- AgHg2BSe4 in #82: DFT-PBEsol bulk modulus K 63 GPa